DFT results

MACE-MPA-0 (machine-learned potential) run on Ni2AlSi2 [P-3m1] (remark: without LO-TO splitting) finished: top zone-centre optical mode = 386 cm⁻¹